reaction Rh(acac)(CO)2(g) + 5 O2(g) → Rh(s) + 7 CO2(g) + 7/2 H2(g), acac: acetylacetonate / RPBE//rev-vdW-DF2 (remark: this method missed its lab check, putting depositions too far uphill) / electronic reaction energy: -19.88 eV / reaction free energy with each gas at 1 bar (200 °C): -22.76 eV / reaction free energy with each gas at 1 bar (300 °C): -23.25 eV / reaction free energy with each gas at 1 bar (400 °C): -23.75 eV
reaction Ru(acac)2(CO)2(g) + chd(g) → Ru(s) + cyclo[CH2CH2CH2CH2CHCH](g) + 3 C2H4(g) + 6 CO(g), acac: acetylacetonate, chd: 1,3-cyclohexadiene / r²SCAN+rVV10//rev-vdW-DF2 (remark: this method missed its lab check, putting depositions too far uphill) / electronic reaction energy: 8.59 eV / reaction free energy with each gas at 1 bar (200 °C): 2.01 eV / reaction free energy with each gas at 1 bar (300 °C): 0.77 eV / reaction free energy with each gas at 1 bar (400 °C): -0.45 eV